[LAK on r²SCAN geometries] amorphous InGaZnO4 (cooled at 270 K/ps), In atom (bonded to 4 O and 1 H; to 5 O without the defect; 1.94 Å from the defect) at an O vacancy holding one H (charge +1; as H on metal; the missing O was bonded to 2 In and 1 Ga; nearest metals Ga at 1.5 Å, In at 2.2 Å, In at 2.7 Å, Ga at 3.5 Å and Ga at 3.6 Å) (remark: such values missed their lab check, which had only other elements; a learned potential made the glass): indium-115 quadrupolar coupling C_Q = -120 MHz